crystal; symmetry; functional; formation energy [eV/atom]
Fe3CoNi2Zn2N2; Fmmm; DFT (PBEsol); -0.20
RbCa₃ZnPAs₂; #25; mBEEF; -0.84